Calculated properties

Compound; Space group; Case; Method; Remark; Result
tetragonal HfO₂:Sc,W (P42/nmc, 6.25% Sc and 3.12% W relative to all cations); -; zero pressure, one Hf₂₉Sc₂WO₆₄ SQS; DFT-PBEsol; not checked against measurements; "shortest edge of the pseudocubic cell 5.045 Å; middle edge of the pseudocubic cell 5.045 Å; longest edge of the pseudocubic cell 5.164 Å"
Pd5InP; P4/mmm; r2SCAN structure; HSE06 + Boltzmann transport with a constant mean free path; not checked against measurements; "transverse orbital magnetoresistance Δρ/ρ (averaged over three axes, with field times mean free path at 100 T nm) 1.0 %; transverse orbital magnetoresistance Δρ/ρ (averaged over three axes, with field times mean free path at 1000 T nm) 39 %; longitudinal orbital magnetoresistance Δρ/ρ (averaged over three axes, with field times mean free path at 100 T nm) 0.23 %; longitudinal orbital magnetoresistance Δρ/ρ (averaged over three axes, with field times mean free path at 1000 T nm) 9.3 %"
protolytic equilibrium [VOF₃(H₂O)₂] ⇌ [VOF₃(OH)(H₂O)]⁻ + H⁺ in aqueous medium; -; -; r2SCAN-D4/SMD//B3LYP-D4 with 12 explicit outer waters; "the same calculation in ωB97M-V/SMD missed its lab check; the method's mean absolute error on like measurements is 2.6 log units"; pKa at 25 °C 1.0
gas-phase dissociation SiF2(NHtBu) → SiF(NHtBu) + F; -; -; ωB97M-V//ωB97X-D3(BJ); not checked against measurements; bond dissociation energy at 0 K 4.36 eV
Si(110)/SiO₂/HfO₂ stack; -; "Si atom (bonded to 3 O at 1.61 to 1.67 Å and 1 Si at 2.31 Å; 1.3 Å from the defect's centre; 1.4 Å into the amorphous SiO2 from the SiO2/HfO2 interface nearest the channel's upper face) at an O vacancy (charge 0; 2.5 Å into the amorphous SiO2 from the Si/SiO2 interface at the channel's upper face) in a stack"; r2SCAN ΔSCF on HSE06 geometries; "atoms' shifts narrowly missed their lab check; one small model of the interface; the frozen core made Si's shifts 12% too large in test molecules"; core-level Si 2p binding-energy shift (relative to the same atom without the defect) -0.70 eV
monoclinic P21/c ZrO₂ with 6.25% cation-site La doping and 1.56% of O sites vacant for charge compensation; -; coherent with the (111) plane of the polar phase at +1% biaxial strain, in its own most stable orientation, one SQS supercell (Zr₃₀La₂O₆₃); DFT-PBEsol; not checked against measurements; "mean static permittivity (at fixed strain) 22.8; static permittivity normal to the film (at fixed strain, with its long axis at about 55° to the film's normal, its twofold axis at about 55° to the film's normal and the normal within its obtuse angle) 23.8; mean optical permittivity 5.47; lowest principal static permittivity (at fixed strain) 20.2; middle principal static permittivity (at fixed strain) 23.4; highest principal static permittivity (at fixed strain) 24.9"
a-InGaZnO (In:Ga:Zn = 3:1:1); -; In atom (bonded to 5 O at 2.03 to 2.31 Å), pristine, quenched model 1; LAK on r2SCAN geometries; "such values missed their lab check, which had only other elements; a learned potential made the glass"; quadrupole coupling C_Q of ¹¹⁵In -232 MHz
amorphous In-Ga-Zn oxide (In:Ga:Zn = 3:1:2); -; O atom (bonded to 3 In at 2.04 to 2.36 Å), defect-free, quenched sample 2; LAK on r2SCAN geometries; "such values missed their lab check; a learned potential made the glass"; quadrupole coupling C_Q of ¹⁷O 4.80 MHz
amorphous Al2O3 with 7.2 F per nm²; -; reaction Al(NMe2)2* + F* → Al vacancy + AlF(NMe2)2(g) at a top Al atom (originally bonded to 2 O and 2 F), 1.11 nm² cell; ωB97M-V//r2SCAN+rVV10; "not checked against measurements; a state may be metastable; one patch of a glass that a learned potential made; the surface is metastable, as it has a lower form"; desorption energy of the etch product 2.99 eV
polar o-phase (Pca21) ZrO₂ (011) film with 8 layers of metal ions and vacuum on both sides; -; P along c, 1 F⁻ added to the P+ surface and 1 H⁺ to the P− surface per 38 Å²; r2SCAN+rVV10; not checked against measurements; "surface energy (mean of both faces, relative to the crystal and free HF at 0 K) 1.21 J/m²; energy relative to the bulk monoclinic (P21/c) phase and free HF at 0 K 392.9 meV per cation; energy of the crystal that it was cut from relative to the bulk monoclinic (P21/c) phase 34.8 meV per cation"
polar o-phase (Pca21) Hf₀.₅Zr₀.₅O₂ (001) film with 6 layers of metal ions and vacuum on both sides; -; polar c axis, alternating Hf and Zr planes, 1 O per 26 Å² cell on each surface replaced by 2 Cl apiece, surfaces labeled by the as-cut polarization; r2SCAN+rVV10; "not checked against measurements; the film left that phase as it relaxed, and what it became depends on the search"; "mean bond length of Cl bound to 1 cation (at the polarization's positive face) 2.39 Å; mean Bader charge of Cl bound to 1 cation (at the polarization's positive face) -0.62 e; mean bond length of Cl bound to 2 cations (at the polarization's positive face) 2.53 Å; mean Bader charge of Cl bound to 2 cations (at the polarization's positive face) -0.64 e; mean bond length of O bound to 2 cations (at the polarization's positive face) 1.93 Å; mean Bader charge of O bound to 2 cations (at the polarization's positive face) -1.18 e"
amorphous InGaZnO₄ (a-InGaZnO₄); -; "O atom (bonded to 1 In, 1 Ga and 2 Zn; 3.89 Å from the defect) at interstitial H (charge +1; as a hydroxyl; nearest metals Zn at 2.4 Å, In at 2.7 Å, In at 2.9 Å, Zn at 2.9 Å and In at 2.9 Å)"; LAK on r2SCAN geometries; "such values missed their lab check; a learned potential made the glass; includes a lasting rearrangement of the glass"; quadrupole coupling C_Q of ¹⁷O -2.58 MHz
an isolated pair of neutral Mg and P atoms; -; lowest electronic state found, spin-unrestricted; scalar-relativistic ωB97M-V; unlike r2SCAN's; net number of unpaired spins (0.15 Å apart) 1
amorphous SiO₂ bearing 4.1 OH groups per square nanometer; -; "N atom (in a molecule with no bond to the surface; bonded to H, N and C) of intact adsorbed benzotriazole, surface coverage 0.69 nm⁻²"; r2SCAN+rVV10; "one small patch, and a learned potential made the glass; the surface is metastable, as it has a lower form"; "bond length N-H 1.01 Å; bond length N-N 1.34 Å; bond length N-C 1.36 Å; height above the adsorbate-free surface's top heavy atom -0.8 Å"
the reaction CH2CHC(O)CHC* + O* → CHCHC(O)CHC* + OH* on Ru(0001); -; -; r2SCAN+rVV10//rev-vdW-DF2; not checked against measurements; reaction energy (each species adsorbed separately) 0.53 eV
W(110) (clean surface); -; "reaction [C4H7O]* + MoOCl4 → Cl* + [C4H7O]MoOCl3* at a full inhibitor layer of butanal (bound by butanal → C4H7O* + ½ H2; 4.0 per nm²), slab cell with a surface area of 1.48 nm²"; r2SCAN+rVV10; -; "Bader charge of the reacting W atom at the transition state 0.04 e; Bader charge of the reacting O atom at the transition state -1.15 e; Bader charge of the reacting Mo atom at the transition state 2.14 e; Bader charge of the reacting Cl atom at the transition state -0.59 e"